RPBE//r2SCAN+rVV10 predicts that the etch step (*O)3SiF + HF(g) → (*O)2SiF2 + *OH (HF breaking the Si-O back bond) on amorphous SiO<sub>2</sub> with a surface concentration of 1.4 free –OH sites/nm² (attack on the 1.66 Å bond of the Si with pre-reaction bonds to F (1.58 Å) and O (1.62, 1.64, 1.66 Å), in a cell of 1.45 nm²) (remark: r2SCAN+rVV10 missed its lab check on barriers; one patch of a glass that a learned potential made; one site of one small amorphous model; the surface is metastable, as it has a lower form) has an energy barrier from the adsorbed reactants to the transition state of 1.03 eV, an energy of the transition state with respect to the infinitely separated reactants of 0.88 eV and an E<sub>a</sub>,rev of 2.21 eV.
optB88-vdW//r2SCAN+rVV10 gives the reaction Si-H* + SiHCl3 → Si-Cl* + SiH2Cl2 on 2×1-reconstructed Si(100) with both atoms of each dimer terminated by one H apiece (1.18 nm² periodic slab model) (remark: r2SCAN+rVV10 missed its lab check on barriers) an E<sub>a</sub> from the adsorbed state of 1.48 eV and an energy of the transition state with respect to the separated reactants of 1.06 eV.